[DFT (PBEsol)] grain boundary diffusion of Si in bcc W along the Σ5(310)[001] symmetric tilt boundary (remark: the same calculation in r2SCAN missed its lab check): relative energy of substitutional Si, referenced to the most stable Si state there = 0.02 eV, energy of interstitial or interstitialcy Si above the most favourable Si configuration there = 0.00 eV